| Crystal | Symmetry | System | Functional | E_f [eV atom⁻¹] | experiment |
|---|---|---|---|---|---|
| Ca24Sn4O31S | P4mm | - | r2SCANh | -2.93 | - |
| Zr4Cu2Si5S3 | P4mm | - | r2SCAN+rVV10 | -0.97 | - |
| Mo2Pt | P21/m | spin polarization neglected | DFT-r2SCAN | -0.18 | - |
| KBaScPoO6 | R-3m | - | DFT-r2SCAN | -2.23 | - |
| Ti3Co4Al8 | Fm-3m | - | DFT-r2SCAN | -0.52 | - |
| Cs18Ti4O17 | P-1 | - | DFT-r2SCAN | -2.12 | - |
| niobium(V) oxide (Nb2O5) | P21/c | - | DFT-r2SCAN | -2.85 | Nb2O5 (phase not stated): formation enthalpy -462.96 kcal/mol (298 K) |
| CuNiVO4 | Cmcm | - | r2SCAN+U | -1.66 | - |
| Ca5Ag4Mg5F24 | P21/c | - | r2SCAN+rVV10 | -3.45 | - |
| Ni7Al2O10 | Pmma | - | r2SCAN+U | -1.78 | - |
| Mg2CdZn2S5 | I-4m2 | - | DFT-r2SCAN | -1.21 | - |
| Fe6GaSb3 | P63/m | - | DFT-r2SCAN | 0.08 | - |